Cu5Ag3 (I4/mmm) by PET-MAD-S 1.6 (machine-learned potential) (remark: doubtful: the cell and its end members may not have kept one structure) -> energy of mixing from Ag and Cu in the Fm-3m structure 121.5 meV/atom